Simulation summary

Pt5NiGe3Si (Amm2) by GGA-PBE → density of states within about 0.2 eV of the Fermi energy 0.409 states/eV per atom
trigonal WTiS₃Se (P3m1) by r²SCAN+rVV10 → density of states within about 0.2 eV of the Fermi energy 0.262 states/eV per atom
tetragonal PdCuTi₄ (P4/mmm), with the lattice vectors of PdCuAl₄ by vdW-DF → density of states within about 0.2 eV of the Fermi energy 1.667 states/eV per atom
cubic Nb₃Sb (Pm-3n) by r²SCAN+rVV10 → density of states within about 0.2 eV of the Fermi energy 0.519 states/eV per atom
CaZrPd4Bi2 (R-3m), +1.5% biaxial strain in the (0001) plane, other dimensions held by GGA-PBE → density of states within about 0.2 eV of the Fermi energy 0.262 states/eV per atom
Ti2SiGe (Pmmm), +1.12% shear strain between [001] and [010] by GGA-PBE → density of states within about 0.2 eV of the Fermi energy 0.613 states/eV per atom, strain energy -0.163 meV per atom, shear stress -0.268 GPa
rhombohedral BiFeO₃, +3% [0001] uniaxial strain, lateral dimensions fixed by DFT-LDA (remark: not the ground state) → density of states within about 0.2 eV of the Fermi energy 0.735 states/eV per atom, spin polarization near the Fermi level -49.82 %, highest spin moment of any atom 3.559 Bohr magnetons; vs measured: unstrained BiFeO3 (perovskite, R3c): ordered moment 3.7 μB (for Fe, neutron diffraction)
rhombohedral GeInSbTe₄ (R3m), with the lattice vectors of GeBiSbTe₄ by rVV10 (remark: doubtful) → density of states within about 0.2 eV of the Fermi energy 0.647 states/eV per atom
trigonal Li₂F (P-3m1), +1.6% uniaxial strain parallel to [11-20] by SCAN (remark: doubtful) → density of states within about 0.2 eV of the Fermi energy 0.123 states/eV per atom
trigonal MoTaS₂Se₂ (P3m1) by r²SCAN → density of states within about 0.2 eV of the Fermi energy 0.412 states/eV per atom
trigonal HfTe₂ (P-3m1) by DFT-LDA → density of states within about 0.2 eV of the Fermi energy 0.310 states/eV per atom, average Fermi velocity 5.603 10⁵ m/s
tetragonal Ti₂Ru₃RhAl₂ (P4/mmm), biaxially strained by +1% in the (001) plane by GGA-PBEsol → density of states within about 0.2 eV of the Fermi energy 0.359 states/eV per atom, strain energy 3.192 meV per atom, average in-plane stress (σxx + σyy)/2 (tensile > 0) 4.253 GPa